Computed values

- HfZrO4 (P21), Ta on Hf's site, an ordered alloy: DD-RSH-CAM (remark: this method missed its lab check on levels) zero-phonon transition energy for hole capture by the q = 0 defect 5.29 eV, E_rel (h⁺ capture at q = 0) 0.98 eV, average phonon energy ⟨ħω⟩ for hole trapping at a defect of charge 0 79 meV, lower bound on the Huang–Rhys factor S for hole capture in charge state 0 12.5, classical hole capture barrier (q = 0) 4.73 eV, emission maximum assuming radiative hole capture by a center of charge 0 4.31 eV
- Cl atom loss from gas-phase GeCl3(OAc)⁻ to give GeCl2(OAc)⁻: ωB97M-V//ωB97X-D3(BJ) (remark: not checked against measurements) dissociation energy at 0 K 1.85 eV
- gas-phase dissociation AlMe2(hfac) → AlMe(hfac) + CH3, hfac: hexafluoroacetylacetonato: r2SCAN-D4//ωB97X-D3(BJ) (remark: not checked against measurements) BDE(0 K) 2.39 eV
- monoclinic (P21/c) HfO2 in which Ce takes 12.5% of the metal sites by successively filling neighbouring metal planes normal to the a axis of the polar structure, Hf28Ce4O64 supercell, zero stress: hybrid DFT (HSE06) (remark: not checked against measurements) computed band gap (counting any defect levels) 4.01 eV
- gas-phase abstraction from TaI5 by atomic hydrogen to form TaI4 and HI: PBE0-D3(BJ)//ωB97X-D3(BJ) (remark: the same calculation in ωB97M-V missed its lab check on activation energies; strong spin-orbit coupling is left out) activation enthalpy at 298 K relative to the separated reactants on the doublet surface -8.8 kJ/mol
- solid Ga2(NEt2)2(tBu)2Cl2, molecular crystal in the P-1 structure, primitive cell of 1 formula unit: r2SCAN-D4//rev-vdW-DF2 (remark: the same calculation in rev-vdW-DF2 missed its lab check on differences between like compounds; melting and decomposition are ignored; this method overstates metal-organics' vapor pressures, on average over tenfold; a very soft mode may overstate the entropy and pressure) base-10 logarithm of the vapor pressure in Pa at 25 °C -3.9, base-10 logarithm of the vapor pressure in Pa at 150 °C 2.3, base-10 logarithm of the vapor pressure in Pa at 200 °C 3.9, base-10 logarithm of the vapor pressure in Pa at 250 °C 5.1, subl. temp. (VP = 1 mmHg) 417 K
- P_Se + V_Se (same atomic plane) in a free-standing 2H-WSe2 ML: r2SCAN+rVV10 (remark: such values missed their lab check) E(0/-1) - E_VBM 0.54 eV, E_CBM - E(0/-1) 1.16 eV, CTL (0/-1) w.r.t. vacuum -4.81 eV
- diamond cubic silicon, Mn_Si, charge 0, spin 3/2, about C3v symmetry, nucleus: Si with 4 Si at 2.34 to 2.36 Å, 5.92 Å from the atom with the most spin, mean of 3 alike: hybrid DFT (HSE06) (remark: may be spin-contaminated; the isotropic part lacks core polarization) ²⁹Si isotropic hyperfine coupling constant -2.81 MHz, anisotropic ²⁹Si hyperfine constant b (A∥ = a + 2b) -0.37 MHz
- amorphous InGaZnO4 (a-InGaZnO4), O atom (bonded to 3 Ga; 3.29 Å from the defect) at an O vacancy (charge 0; the missing O was bonded to 1 In, 2 Ga and 1 Zn; nearest metals Ga at 1.5 Å, Ga at 1.7 Å, Zn at 2.2 Å, In at 2.4 Å and Ga at 3.5 Å): DFT (r2SCAN) (remark: such values missed their lab check; a learned potential made the glass) ¹⁷O quadrupolar coupling constant C_Q 5.48 MHz, EFG asymmetry parameter η 0.39
- O atom adsorbed on Mo(110) at a F precoverage of 7.1 nm⁻², 1.12 nm² surface supercell: rev-vdW-DF2 net adsorbate charge (Bader partitioning of the electron density) -1.01 e, Δφ on adsorption 0.08 eV, highest unscaled harmonic adsorbate frequency ω_max 537 1/cm
- amorphous InGaZnO_x (In/Ga/Zn molar ratio 10/1/1), O atom (bonded to 3 In and 1 Zn; 3.40 Å from the defect) at an O vacancy (charge +2; the missing O was bonded to 3 In; nearest metals In at 2.1 Å, In at 2.3 Å, In at 2.5 Å, In at 2.9 Å and In at 3.4 Å): DFT (r2SCAN) (remark: such values missed their lab check; a learned potential made the glass) ¹⁷O quadrupolar coupling constant C_Q -2.81 MHz, EFG asymmetry parameter η 0.60
- bare Rh(111), O atom (in C10H10Co2O4; bonded to C, and to Rh of the surface) of reacted dicobalt hexacarbonyl tert-butylacetylene (split into C10H10Co2O4 (on Rh) and 2 × CO (on Rh)), coverage 1.01 per nm²: r2SCAN ΔSCF on r2SCAN+rVV10 geometries (remark: its lab check passed, but had no case like this; other products may be lower) EB(O 1s) (EF = 0, calibrated to one experimental line) 530.85 eV